Computed values

- bixbyite In2O3 in Ia-3, W on In's site next to a vacancy of In, charge +1, spin 1/2, on the In site with 6 O at a mean 2.18 Å and the In site with 6 O at a mean 2.19 Å, about C1 symmetry, nucleus: In with 6 O at 2.13 to 2.22 Å, 4.15 Å from the atom with the most spin: r2SCAN on HSE06 geometries (remark: this charge is never the stable one; the isotropic part lacks core polarization) isotropic hyperfine coupling constant a_iso for ¹¹⁵In -25.0 MHz, axial component of the ¹¹⁵In hyperfine tensor, (A∥ − a_iso)/2 0.93 MHz